DFT results

Task: estimate the r²SCAN result for the (10-1) surface of TiSi39C40 (space group Pm) (remark: may be polar).
Answer: specific surface energy 3.55 J/m2

Task: estimate the GGA-PBEsol result for the (001) Ti3VN3 surface (space group Cm).
Answer: specific surface energy 2.45 J/m2

Q: What does r²SCAN give for the (102) D0a Cu3Al surface?
A: The specific surface energy is 1.62 J/m2.

Task: estimate the r2SCAN+rVV10 result for the (001) Be2(NH3)B2N2F4 surface (space group P1).
Answer: specific surface energy 0.08 J/m2

Q: What does r²SCAN give for the (112) surface of Ba4GaAl5WO16 (space group I-4m2)?
A: The specific surface energy is 1.09 J/m2.

Q: What does r²SCAN give for the (110) NaTh2Si6N11 surface (space group P4bm)?
A: The specific surface energy is 1.78 J/m2.

Q: What does r²SCAN give for the (10-13) Sc4HfP5 surface (space group P6_3/mmc)?
A: The specific surface energy is 1.52 J/m2.

Q: What does r²SCAN give for the (100) surface of CdSc2O4 (space group Fd-3m)?
A: The specific surface energy is 1.27 J/m2.

Task: estimate the r2SCAN+rVV10 result for the (10-11) surface of BeMoN2 (space group P63mc) (remark: may be polar).
Answer: specific surface energy 2.96 J/m2

Task: estimate the r²SCAN result for the (001) GdMnNi2Cu2 surface (space group Imm2).
Answer: specific surface energy 1.69 J/m2

Q: What does r²SCAN give for the (01-14) Mg2HgSe3 surface (space group P3m1)?
A: The specific surface energy is 0.40 J/m2.

Task: estimate the r²SCAN result for the (10-11) surface of Ca2MgPd3 (space group R-3m).
Answer: specific surface energy 0.97 J/m2

Q: What does r²SCAN give for the (001) Mg6Pt3Sn surface (space group P4/mmm)?
A: The specific surface energy is 0.58 J/m2.

Task: estimate the r²SCAN result for the (101) ThRu4Sb2As10 surface (space group C2/m).
Answer: specific surface energy 1.53 J/m2

Task: estimate the r²SCAN result for the (101) surface of Sn4GePI (space group I-4).
Answer: specific surface energy 0.38 J/m2

Task: estimate the r2SCAN+rVV10 result for the (111) SiPF7 surface (space group P1).
Answer: specific surface energy 0.11 J/m2

Task: estimate the r²SCAN result for the (111) surface of CaPd3O4 (space group Pm-3n).
Answer: specific surface energy 1.58 J/m2

Q: What does r2SCAN+rVV10 give for the (001) surface of HfSnGeS4 (space group Pnma)?
A: The specific surface energy is 0.28 J/m2.

Task: estimate the r2SCAN+rVV10 result for the (310) trifluorosulfonium tetrafluoroborate surface (space group I-42m).
Answer: specific surface energy 0.06 J/m2

Q: What does r²SCAN give for the (11-20) Tl2MgNiAl14F48 surface (space group R3m)?
A: The specific surface energy is 0.87 J/m2.

Q: What does r²SCAN give for the (22-1) surface of Nb19Ge5 (space group P2/m)?
A: The specific surface energy is 2.15 J/m2.

Task: estimate the r²SCAN result for the (001) Mn2FeGa surface (space group Imm2).
Answer: specific surface energy 1.79 J/m2

Q: What does r²SCAN give for the (111) surface of diamond cubic Si (space group Fd-3m)?
A: The specific surface energy is 1.77 J/m2.
Experiment gives it a surface energy of 1.24 J/m² (single crystal, (111) face, cleavage).

Q: What does r2SCAN+rVV10 give for the (1-10) nitrogen trifluoride surface (space group P-1)?
A: The specific surface energy is 0.09 J/m2.